First-principles data

1. V₂TiCrRbO₈ (Cm): r2SCAN+U shear modulus 66 GPa, Young's modulus 173 GPa
2. intermetallic Pd₅CuHg₃ (Cmmm): DFT-r2SCAN shear modulus 35 GPa, Young's modulus 97 GPa
3. lithium cadmium tin antimonide (Li₆Cd₅SnSb₄) (I4̄): r2SCAN+rVV10 shear modulus 26 GPa, Young's modulus 65 GPa
4. LiGe₂SbTe₄ (R3m): r2SCAN+rVV10 shear modulus 21 GPa, Young's modulus 53 GPa
5. ordered Na₃Sr₀.₅Ca₀.₅Fe₂P₃O₁₂ (R3̄): r2SCAN+U shear modulus 26 GPa, Young's modulus 71 GPa
6. potassium lead germanide (K₄PbGe₃) (I4̄): DFT-r2SCAN shear modulus 9 GPa, Young's modulus 24 GPa
7. LiNbTe2 (P63/mmc): DFT-r2SCAN shear modulus 35 GPa, Young's modulus 86 GPa
8. ReB2-type WB2 (P63/mmc): DFT-r2SCAN shear modulus 275 GPa, Young's modulus 642 GPa
9. ordered ZnSn₀.₅Ge₀.₅P₂ (I4̄): DFT-r2SCAN shear modulus 49 GPa, Young's modulus 121 GPa
10. cobalt gallium oxide (CoGaO₃) (C2/m): DFT-r2SCAN shear modulus 89 GPa, Young's modulus 232 GPa
11. In₂HgSe₂Br₃ (P1̄): r2SCAN+rVV10 shear modulus 5 GPa, Young's modulus 13 GPa
12. tin arsenide (Sn₂As₅) (C2/m): DFT-r2SCAN shear modulus 17 GPa, Young's modulus 43 GPa
13. magnesium nickel hydride (MgNi₄H₅) (I4/m): DFT-r2SCAN shear modulus 55 GPa, Young's modulus 148 GPa
14. K4Pr2TeSe2S4 (P2): DFT-r2SCAN shear modulus 18 GPa, Young's modulus 46 GPa
15. AlSiHSe (P3̄m1): r2SCAN+rVV10 shear modulus 18 GPa, Young's modulus 44 GPa
16. titanium vanadium carbide (Ti₄VC₅) (I4/m): DFT-PBEsol shear modulus 201 GPa, Young's modulus 486 GPa